Calculated properties

At the r2SCAN+rVV10 level, the reaction Si3H8(g) → Si3H7* + H* (dissociative adsorption) at the two atoms of one dimer (bare Si and bare Si) on 2×1-reconstructed Si(001) with all other surface sites terminated by H (periodic cell with a 2.36 nm² cross section) shows a length of the new Si-Si bond in the product of 2.34 Å and a new H-Si bond length in the product of 1.49 Å.